Relaxed structures from a DFT study of CH4 adsorbed on bare TaC(100)

They can include metastable forms and reference structures, such as a clean host or a free molecule. Learned potentials proposed many of the starting structures, and made any amorphous part.

A slab (C53H4Ta52), relaxed in r2SCAN+rVV10 with the first 52 atoms held:
109
Lattice="11.3545 0 0 0 11.3545 0 0 0 24" pbc="T T F"
C 0 0 5
Ta 2.184 0.437 5
C 4.367 0.873 5
Ta 6.551 1.31 5
C 8.734 1.747 5
Ta 10.918 2.184 5
C 1.747 2.62 5
Ta 3.93 3.057 5
C 6.114 3.494 5
Ta 8.298 3.93 5
C 10.481 4.367 5
Ta 1.31 4.804 5
C 3.494 5.241 5
Ta 5.677 5.677 5
C 7.861 6.114 5
Ta 10.044 6.551 5
C 0.873 6.987 5
Ta 3.057 7.424 5
C 5.241 7.861 5
Ta 7.424 8.298 5
C 9.608 8.734 5
Ta 0.437 9.171 5
C 2.62 9.608 5
Ta 4.804 10.044 5
C 6.987 10.481 5
Ta 9.171 10.918 5
Ta 0 0 7.227
C 2.184 0.437 7.227
Ta 4.367 0.873 7.227
C 6.551 1.31 7.227
Ta 8.734 1.747 7.227
C 10.918 2.184 7.227
Ta 1.747 2.62 7.227
C 3.93 3.057 7.227
Ta 6.114 3.494 7.227
C 8.298 3.93 7.227
Ta 10.481 4.367 7.227
C 1.31 4.804 7.227
Ta 3.494 5.241 7.227
C 5.677 5.677 7.227
Ta 7.861 6.114 7.227
C 10.044 6.551 7.227
Ta 0.873 6.987 7.227
C 3.057 7.424 7.227
Ta 5.241 7.861 7.227
C 7.424 8.298 7.227
Ta 9.608 8.734 7.227
C 0.437 9.171 7.227
Ta 2.62 9.608 7.227
C 4.804 10.044 7.227
Ta 6.987 10.481 7.227
C 9.171 10.918 7.227
Ta 2.185 0.437 9.388
Ta 6.551 1.312 9.388
Ta 10.918 2.183 9.386
Ta 3.93 3.057 9.387
Ta 8.298 3.931 9.386
Ta 1.31 4.803 9.388
Ta 5.676 5.677 9.388
Ta 10.042 6.561 9.396
Ta 3.056 7.425 9.386
Ta 7.433 8.3 9.395
Ta 0.428 9.169 9.395
Ta 4.805 10.044 9.386
Ta 9.173 10.908 9.396
C 0.001 0 9.475
C 4.367 0.873 9.476
C 8.735 1.745 9.477
C 1.746 2.62 9.475
C 6.114 3.494 9.475
C 10.48 4.369 9.477
C 3.493 5.241 9.476
C 7.86 6.114 9.475
C 0.874 6.986 9.475
C 5.242 7.861 9.477
C 9.608 8.734 9.463
C 2.619 9.607 9.477
C 6.987 10.482 9.475
Ta 0.004 0.003 11.536
Ta 4.365 0.874 11.538
Ta 8.734 1.748 11.539
Ta 1.747 2.622 11.538
Ta 6.114 3.492 11.538
Ta 10.481 4.367 11.539
Ta 3.495 5.24 11.538
Ta 7.857 6.111 11.536
Ta 0.877 6.985 11.536
Ta 5.24 7.861 11.539
Ta 9.608 8.734 11.549
Ta 2.621 9.607 11.539
Ta 6.984 10.484 11.536
C 2.184 0.437 11.717
C 6.551 1.311 11.717
C 10.918 2.184 11.717
C 3.93 3.057 11.718
C 8.297 3.93 11.717
C 1.31 4.803 11.717
C 5.677 5.677 11.717
C 10.045 6.547 11.711
C 3.057 7.424 11.717
C 7.422 8.297 11.717
C 0.439 9.171 11.716
C 4.803 10.045 11.717
C 9.17 10.922 11.711
H 9.79 7.849 14.122
H 9.434 9.623 14.121
C 9.612 8.737 14.735
H 8.733 8.56 15.353
H 10.49 8.914 15.353

A slab (C53H4Ta52), relaxed in r2SCAN+rVV10 with the first 52 atoms held:
109
Lattice="11.3545 0 0 0 11.3545 0 0 0 24" pbc="T T F"
C 0 0 5
Ta 2.184 0.437 5
C 4.367 0.873 5
Ta 6.551 1.31 5
C 8.734 1.747 5
Ta 10.918 2.184 5
C 1.747 2.62 5
Ta 3.93 3.057 5
C 6.114 3.494 5
Ta 8.298 3.93 5
C 10.481 4.367 5
Ta 1.31 4.804 5
C 3.494 5.241 5
Ta 5.677 5.677 5
C 7.861 6.114 5
Ta 10.044 6.551 5
C 0.873 6.987 5
Ta 3.057 7.424 5
C 5.241 7.861 5
Ta 7.424 8.298 5
C 9.608 8.734 5
Ta 0.437 9.171 5
C 2.62 9.608 5
Ta 4.804 10.044 5
C 6.987 10.481 5
Ta 9.171 10.918 5
Ta 0 0 7.227
C 2.184 0.437 7.227
Ta 4.367 0.873 7.227
C 6.551 1.31 7.227
Ta 8.734 1.747 7.227
C 10.918 2.184 7.227
Ta 1.747 2.62 7.227
C 3.93 3.057 7.227
Ta 6.114 3.494 7.227
C 8.298 3.93 7.227
Ta 10.481 4.367 7.227
C 1.31 4.804 7.227
Ta 3.494 5.241 7.227
C 5.677 5.677 7.227
Ta 7.861 6.114 7.227
C 10.044 6.551 7.227
Ta 0.873 6.987 7.227
C 3.057 7.424 7.227
Ta 5.241 7.861 7.227
C 7.424 8.298 7.227
Ta 9.608 8.734 7.227
C 0.437 9.171 7.227
Ta 2.62 9.608 7.227
C 4.804 10.044 7.227
Ta 6.987 10.481 7.227
C 9.171 10.918 7.227
Ta 2.185 0.437 9.388
Ta 6.551 1.311 9.388
Ta 10.917 2.183 9.386
Ta 3.93 3.057 9.387
Ta 8.298 3.931 9.386
Ta 1.31 4.803 9.388
Ta 5.676 5.677 9.388
Ta 10.042 6.559 9.395
Ta 3.056 7.424 9.386
Ta 7.434 8.3 9.396
Ta 0.427 9.169 9.396
Ta 4.805 10.044 9.386
Ta 9.173 10.909 9.395
C 0.001 0 9.475
C 4.367 0.873 9.475
C 8.735 1.745 9.477
C 1.746 2.62 9.476
C 6.114 3.494 9.476
C 10.481 4.369 9.477
C 3.493 5.241 9.475
C 7.86 6.114 9.475
C 0.873 6.986 9.475
C 5.242 7.861 9.477
C 9.608 8.734 9.464
C 2.619 9.607 9.477
C 6.987 10.482 9.475
Ta 0.002 0.004 11.536
Ta 4.365 0.874 11.538
Ta 8.735 1.747 11.539
Ta 1.747 2.622 11.538
Ta 6.114 3.492 11.538
Ta 10.481 4.367 11.539
Ta 3.495 5.24 11.538
Ta 7.858 6.11 11.536
Ta 0.876 6.984 11.536
Ta 5.24 7.861 11.539
Ta 9.608 8.734 11.549
Ta 2.621 9.607 11.539
Ta 6.985 10.485 11.536
C 2.184 0.437 11.717
C 6.551 1.31 11.717
C 10.918 2.184 11.717
C 3.93 3.057 11.718
C 8.297 3.93 11.717
C 1.31 4.803 11.717
C 5.677 5.677 11.717
C 10.045 6.549 11.716
C 3.057 7.424 11.717
C 7.42 8.297 11.711
C 0.441 9.172 11.711
C 4.804 10.045 11.717
C 9.171 10.92 11.716
H 8.721 8.556 14.128
H 10.495 8.907 14.128
C 9.607 8.736 14.742
H 9.78 7.862 15.367
H 9.432 9.62 15.353

A slab (C53H4Ta52), relaxed in r2SCAN+rVV10 with the first 52 atoms held:
109
Lattice="11.3545 0 0 0 11.3545 0 0 0 24" pbc="T T F"
C 0 0 5
Ta 2.184 0.437 5
C 4.367 0.873 5
Ta 6.551 1.31 5
C 8.734 1.747 5
Ta 10.918 2.184 5
C 1.747 2.62 5
Ta 3.93 3.057 5
C 6.114 3.494 5
Ta 8.298 3.93 5
C 10.481 4.367 5
Ta 1.31 4.804 5
C 3.494 5.241 5
Ta 5.677 5.677 5
C 7.861 6.114 5
Ta 10.044 6.551 5
C 0.873 6.987 5
Ta 3.057 7.424 5
C 5.241 7.861 5
Ta 7.424 8.298 5
C 9.608 8.734 5
Ta 0.437 9.171 5
C 2.62 9.608 5
Ta 4.804 10.044 5
C 6.987 10.481 5
Ta 9.171 10.918 5
Ta 0 0 7.227
C 2.184 0.437 7.227
Ta 4.367 0.873 7.227
C 6.551 1.31 7.227
Ta 8.734 1.747 7.227
C 10.918 2.184 7.227
Ta 1.747 2.62 7.227
C 3.93 3.057 7.227
Ta 6.114 3.494 7.227
C 8.298 3.93 7.227
Ta 10.481 4.367 7.227
C 1.31 4.804 7.227
Ta 3.494 5.241 7.227
C 5.677 5.677 7.227
Ta 7.861 6.114 7.227
C 10.044 6.551 7.227
Ta 0.873 6.987 7.227
C 3.057 7.424 7.227
Ta 5.241 7.861 7.227
C 7.424 8.298 7.227
Ta 9.608 8.734 7.227
C 0.437 9.171 7.227
Ta 2.62 9.608 7.227
C 4.804 10.044 7.227
Ta 6.987 10.481 7.227
C 9.171 10.918 7.227
Ta 2.185 0.437 9.388
Ta 6.551 1.311 9.388
Ta 10.918 2.183 9.386
Ta 3.93 3.057 9.387
Ta 8.298 3.931 9.386
Ta 1.31 4.803 9.388
Ta 5.676 5.677 9.388
Ta 10.042 6.56 9.396
Ta 3.056 7.424 9.386
Ta 7.433 8.3 9.395
Ta 0.428 9.169 9.395
Ta 4.805 10.044 9.386
Ta 9.173 10.908 9.396
C 0.001 0 9.475
C 4.367 0.873 9.476
C 8.735 1.745 9.477
C 1.746 2.62 9.475
C 6.114 3.494 9.475
C 10.48 4.369 9.477
C 3.493 5.241 9.476
C 7.86 6.114 9.475
C 0.874 6.986 9.475
C 5.242 7.861 9.477
C 9.608 8.734 9.464
C 2.619 9.607 9.477
C 6.987 10.482 9.475
Ta 0.003 0.003 11.536
Ta 4.365 0.874 11.538
Ta 8.734 1.748 11.539
Ta 1.747 2.622 11.538
Ta 6.114 3.492 11.538
Ta 10.481 4.366 11.539
Ta 3.495 5.24 11.538
Ta 7.857 6.111 11.536
Ta 0.877 6.985 11.536
Ta 5.24 7.861 11.539
Ta 9.608 8.734 11.549
Ta 2.621 9.607 11.539
Ta 6.984 10.483 11.536
C 2.184 0.437 11.717
C 6.551 1.31 11.717
C 10.918 2.184 11.717
C 3.93 3.057 11.718
C 8.297 3.93 11.717
C 1.31 4.803 11.717
C 5.677 5.677 11.717
C 10.045 6.547 11.711
C 3.057 7.424 11.717
C 7.422 8.297 11.716
C 0.439 9.171 11.717
C 4.803 10.045 11.717
C 9.17 10.922 11.711
H 9.78 7.845 14.126
H 9.431 9.62 14.126
C 9.572 8.726 14.739
H 8.662 8.547 15.308
H 10.417 8.892 15.404

A slab (C53H4Ta52), relaxed in rev-vdW-DF2 with the first 52 atoms held:
109
Lattice="11.3795 0 0 0 11.3795 0 0 0 24.0528" pbc="T T F"
C 0 0 5.011
Ta 2.189 0.438 5.011
C 4.377 0.875 5.011
Ta 6.565 1.313 5.011
C 8.753 1.751 5.011
Ta 10.942 2.189 5.011
C 1.751 2.626 5.011
Ta 3.939 3.064 5.011
C 6.128 3.502 5.011
Ta 8.316 3.939 5.011
C 10.504 4.377 5.011
Ta 1.313 4.815 5.011
C 3.502 5.253 5.011
Ta 5.69 5.69 5.011
C 7.878 6.128 5.011
Ta 10.066 6.565 5.011
C 0.875 7.002 5.011
Ta 3.064 7.44 5.011
C 5.253 7.878 5.011
Ta 7.44 8.316 5.011
C 9.629 8.753 5.011
Ta 0.438 9.191 5.011
C 2.626 9.629 5.011
Ta 4.815 10.066 5.011
C 7.002 10.504 5.011
Ta 9.191 10.942 5.011
Ta 0 0 7.243
C 2.189 0.438 7.243
Ta 4.377 0.875 7.243
C 6.565 1.313 7.243
Ta 8.753 1.751 7.243
C 10.942 2.189 7.243
Ta 1.751 2.626 7.243
C 3.939 3.064 7.243
Ta 6.128 3.502 7.243
C 8.316 3.939 7.243
Ta 10.504 4.377 7.243
C 1.313 4.815 7.243
Ta 3.502 5.253 7.243
C 5.69 5.69 7.243
Ta 7.878 6.128 7.243
C 10.066 6.565 7.243
Ta 0.875 7.002 7.243
C 3.064 7.44 7.243
Ta 5.253 7.878 7.243
C 7.44 8.316 7.243
Ta 9.629 8.753 7.243
C 0.438 9.191 7.243
Ta 2.626 9.629 7.243
C 4.815 10.066 7.243
Ta 7.002 10.504 7.243
C 9.191 10.942 7.243
Ta 2.189 0.438 9.412
Ta 6.565 1.314 9.412
Ta 10.942 2.188 9.411
Ta 3.939 3.064 9.412
Ta 8.316 3.939 9.411
Ta 1.313 4.814 9.412
Ta 5.689 5.69 9.412
Ta 10.065 6.571 9.418
Ta 3.063 7.441 9.411
Ta 7.445 8.317 9.416
Ta 0.433 9.19 9.416
Ta 4.815 10.066 9.411
Ta 9.193 10.936 9.417
C 0.001 0 9.495
C 4.377 0.875 9.496
C 8.754 1.75 9.497
C 1.75 2.626 9.496
C 6.128 3.502 9.496
C 10.504 4.378 9.497
C 3.501 5.252 9.496
C 7.877 6.127 9.495
C 0.876 7.002 9.495
C 5.253 7.878 9.497
C 9.629 8.754 9.486
C 2.625 9.629 9.497
C 7.003 10.505 9.495
Ta 0.002 0.002 11.566
Ta 4.376 0.876 11.567
Ta 8.754 1.751 11.569
Ta 1.751 2.627 11.567
Ta 6.127 3.5 11.567
Ta 10.504 4.376 11.569
Ta 3.502 5.252 11.567
Ta 7.876 6.125 11.566
Ta 0.878 7.001 11.566
Ta 5.252 7.878 11.569
Ta 9.629 8.753 11.572
Ta 2.626 9.629 11.569
Ta 7 10.506 11.566
C 2.188 0.438 11.74
C 6.565 1.313 11.74
C 10.942 2.189 11.741
C 3.939 3.064 11.741
C 8.316 3.939 11.741
C 1.313 4.814 11.74
C 5.69 5.69 11.74
C 10.067 6.563 11.737
C 3.064 7.44 11.741
C 7.439 8.316 11.739
C 0.439 9.191 11.739
C 4.814 10.067 11.741
C 9.191 10.944 11.737
H 9.807 7.852 14.282
H 9.454 9.633 14.273
C 9.635 8.746 14.9
H 8.755 8.575 15.532
H 10.524 8.926 15.517

A slab (C53H4Ta52), relaxed in vdW-DF2 with the first 52 atoms held:
109
Lattice="11.6168 0 0 0 11.6168 0 0 0 24.5544" pbc="T T F"
C 0 0 5.115
Ta 2.235 0.447 5.115
C 4.468 0.893 5.115
Ta 6.702 1.34 5.115
C 8.936 1.787 5.115
Ta 11.17 2.235 5.115
C 1.787 2.68 5.115
Ta 4.021 3.128 5.115
C 6.255 3.575 5.115
Ta 8.49 4.021 5.115
C 10.723 4.468 5.115
Ta 1.34 4.915 5.115
C 3.575 5.362 5.115
Ta 5.808 5.808 5.115
C 8.043 6.255 5.115
Ta 10.276 6.702 5.115
C 0.893 7.148 5.115
Ta 3.128 7.596 5.115
C 5.362 8.043 5.115
Ta 7.596 8.49 5.115
C 9.83 8.936 5.115
Ta 0.447 9.383 5.115
C 2.68 9.83 5.115
Ta 4.915 10.276 5.115
C 7.148 10.723 5.115
Ta 9.383 11.17 5.115
Ta 0 0 7.394
C 2.235 0.447 7.394
Ta 4.468 0.893 7.394
C 6.702 1.34 7.394
Ta 8.936 1.787 7.394
C 11.17 2.235 7.394
Ta 1.787 2.68 7.394
C 4.021 3.128 7.394
Ta 6.255 3.575 7.394
C 8.49 4.021 7.394
Ta 10.723 4.468 7.394
C 1.34 4.915 7.394
Ta 3.575 5.362 7.394
C 5.808 5.808 7.394
Ta 8.043 6.255 7.394
C 10.276 6.702 7.394
Ta 0.893 7.148 7.394
C 3.128 7.596 7.394
Ta 5.362 8.043 7.394
C 7.596 8.49 7.394
Ta 9.83 8.936 7.394
C 0.447 9.383 7.394
Ta 2.68 9.83 7.394
C 4.915 10.276 7.394
Ta 7.148 10.723 7.394
C 9.383 11.17 7.394
Ta 2.235 0.447 9.597
Ta 6.702 1.341 9.597
Ta 11.17 2.235 9.596
Ta 4.021 3.128 9.596
Ta 8.49 4.021 9.596
Ta 1.34 4.914 9.597
Ta 5.808 5.809 9.597
Ta 10.276 6.703 9.598
Ta 3.128 7.596 9.596
Ta 7.596 8.49 9.598
Ta 0.446 9.383 9.598
Ta 4.915 10.276 9.596
Ta 9.383 11.17 9.598
C 0.001 0.001 9.715
C 4.468 0.894 9.717
C 8.936 1.787 9.718
C 1.787 2.681 9.717
C 6.255 3.575 9.717
C 10.723 4.468 9.718
C 3.574 5.362 9.717
C 8.042 6.255 9.716
C 0.894 7.148 9.716
C 5.362 8.043 9.717
C 9.83 8.936 9.709
C 2.681 9.83 9.717
C 7.149 10.724 9.716
Ta 0.001 0.001 11.815
Ta 4.468 0.894 11.816
Ta 8.936 1.788 11.818
Ta 1.788 2.681 11.816
Ta 6.255 3.574 11.816
Ta 10.723 4.468 11.818
Ta 3.575 5.361 11.816
Ta 8.041 6.255 11.816
Ta 0.895 7.148 11.815
Ta 5.361 8.043 11.818
Ta 9.83 8.936 11.811
Ta 2.681 9.83 11.817
Ta 7.148 10.724 11.815
C 2.234 0.447 11.985
C 6.702 1.341 11.985
C 11.17 2.234 11.985
C 4.021 3.128 11.985
C 8.489 4.021 11.985
C 1.341 4.915 11.985
C 5.809 5.809 11.985
C 10.277 6.702 11.985
C 3.128 7.596 11.985
C 7.596 8.489 11.984
C 0.447 9.383 11.982
C 4.915 10.277 11.985
C 9.383 11.17 11.984
H 9.888 8.324 15.005
H 9.694 10.09 15.176
H 11.292 9.34 15.41
C 10.219 9.21 15.55
H 9.998 9.079 16.609
